Simulation summary

RhPtCuAl3 (Pmm2)
functional: r²SCAN
ΔEf: -0.31 eV per atom

Cu3Au-type PdCu3, [001] axis strained uniaxially by +1%
functional: r²SCAN
density: 9.901 g/cc
avg. NN distance rNN: 2.590 angstrom
smallest first-neighbour distance of palladium: 2.590 angstrom
d_max from Pd to its first coordination shell: 2.608 angstrom
average strain perpendicular to the loading direction: -0.395 %